{"compound": "Zr2IBr5", "space_group": "Amm2", "system": "neutral I-on-Br antisite (site 2 of 3), 32-atom cell, from the pure elements", "method": "r²SCAN+D3(BJ)+SOC", "remark": "doubtful: it includes the strain energy of another functional's geometry", "formation energy [eV]": 0.62}